DFT results

## Ca5O6Zn in #12
r2SCAN results
modulus of rigidity (G): 70 GPa
modulus of elasticity: 176 GPa

## Ga2Li4MgO8Sn in #12
r2SCAN results
modulus of rigidity (G): 83 GPa
modulus of elasticity: 205 GPa